DFT results

Task: estimate the ωB97M-V/SMD//B3LYP-D4 result for the Si–N bond-breaking reaction between OH⁻ and a cluster mimicking silicon nitride (Si(NH<sub>2</sub>)<sub>2</sub>(OH)-NHSiH<sub>3</sub>) under aqueous conditions (1 M etchant, 4 more waters treated explicitly, associative channel) (remark: this method missed its lab check; ωB97M-V's Si-N barriers are far below those from measured etch rates).
Answer: Gibbs energy barrier at 25 °C (largest rise from the reactants or any minimum reached first) 55.6 kJ/mol, log10 of the Eyring rate per bond in s⁻¹ (25 °C, 1 mol/L of etchant) 3.1 and log10 of the second-order Eyring rate constant per bond in L mol⁻¹ s⁻¹ (25 °C, dilute limit) 3.9

Task: estimate the DD-r2SCAN result for Ag incorporated on the Ge sublattice in argutite (GeO<sub>2</sub>) (total magnetization (μB): 1 for q = 0, 2 for q = -1).
Answer: mass-weighted displacement ΔQ between the charge states (0/-1) 1.12 amu^½ Å and largest displacement of an atom between the charge states (0/-1) 0.09 Å